Calculations on trigonal MgZnScAlS$_{5}$(01$\bar{1}$1) (P3m1) with r2SCAN+rVV10 yield an E$_{surf}$ of 0.61 J/m2.